DFT results

## W6Ag in C2/m, (100) surface, 9.4 Å film
r²SCAN results
⟨dNN⟩: 2.571 angstrom
separation of the film's two opposite outermost atomic planes: 8.216 angstrom
shortest interatomic distance: 2.449 angstrom

## SrPdAgSi2 in I-4m2, (100) surface, thickness t = 8.7 Å
r²SCAN results
⟨dNN⟩: 2.574 angstrom
separation of the film's two opposite outermost atomic planes: 6.744 angstrom
shortest interatomic distance: 2.343 angstrom

## Mo2Rh2Pt5 in C2/m, (100) surface, thickness t = 4.1 Å
r²SCAN results
⟨dNN⟩: 2.576 angstrom
separation of the film's two opposite outermost atomic planes: 2.794 angstrom
shortest interatomic distance: 2.533 angstrom

## Ir2CuO6 in P42/mnm, (100) surface, thickness t = 6.7 Å
r²SCAN results
⟨dNN⟩: 1.898 angstrom
separation of the film's two opposite outermost atomic planes: 6.592 angstrom
shortest interatomic distance: 1.817 angstrom

## Y8FeGa2 in C2/m, (110) surface, thickness t = 9.5 Å
r²SCAN results
⟨dNN⟩: 2.817 angstrom
separation of the film's two opposite outermost atomic planes: 9.053 angstrom
shortest interatomic distance: 2.583 angstrom

## CoSb2-type iridium dinitride, (001) surface, thickness t = 9.3 Å
r²SCAN results
⟨dNN⟩: 1.525 angstrom
separation of the film's two opposite outermost atomic planes: 8.334 angstrom
shortest interatomic distance: 1.259 angstrom

## Ir4PtAl5 in P4/mmm, (110) surface, 4.1 Å film
r²SCAN results
⟨dNN⟩: 2.586 angstrom
separation of the film's two opposite outermost atomic planes: 2.092 angstrom
shortest interatomic distance: 2.566 angstrom

## YPd2ZnGa2 in P-3m1, (11-20) surface, thickness t = 4.3 Å
r²SCAN results
⟨dNN⟩: 2.633 angstrom
separation of the film's two opposite outermost atomic planes: 2.314 angstrom
shortest interatomic distance: 2.558 angstrom

## CrB-type yttrium monosilicide, (001) surface, thickness t = 11.4 Å
r²SCAN results
⟨dNN⟩: 2.698 angstrom
separation of the film's two opposite outermost atomic planes: 9.729 angstrom
shortest interatomic distance: 2.396 angstrom

## NbO2I in Pnma, two-dimensional (2D) nanosheet, 2-layer
r2SCAN+D3(BJ) results
⟨dNN⟩: 2.143 angstrom
thickness d from the bottommost to the topmost atom: 17.85 angstrom
mean interlayer distance: 10.51 angstrom

## NbPd in C2/m, (100) surface, thickness t = 4.5 Å
r²SCAN results
⟨dNN⟩: 2.631 angstrom
separation of the film's two opposite outermost atomic planes: 2.174 angstrom
shortest interatomic distance: 2.620 angstrom

## Ca2Mg4Zn, (0001) film, about 15 Å thick (on the ordered crystal's own axes), with Cd for the outermost Mg
PBEsol results
⟨dNN⟩: 2.956 angstrom
thickness d from the bottommost to the topmost atom: 12.51 angstrom
nearest-neighbour separation between a substitutional atom and the host film: 3.014 angstrom

## MnCu4S5 in I-4, (100) surface, thickness t = 16.2 Å
PBEsol results
⟨dNN⟩: 2.156 angstrom
separation of the film's two opposite outermost atomic planes: 14.98 angstrom
shortest interatomic distance: 2.045 angstrom

## ZrMo2B4 in Immm, (010) surface, thickness t = 8.2 Å
r²SCAN results
⟨dNN⟩: 2.049 angstrom
separation of the film's two opposite outermost atomic planes: 6.725 angstrom
shortest interatomic distance: 1.805 angstrom

## LaIrRhSnP in P4/nmm, (100) surface, 8.2 Å film
r²SCAN results
⟨dNN⟩: 2.568 angstrom
separation of the film's two opposite outermost atomic planes: 7.068 angstrom
shortest interatomic distance: 2.298 angstrom

## Hf3C2O in C2/m, (100) surface, 9.7 Å film
r²SCAN results
⟨dNN⟩: 2.202 angstrom
separation of the film's two opposite outermost atomic planes: 7.946 angstrom
shortest interatomic distance: 2.133 angstrom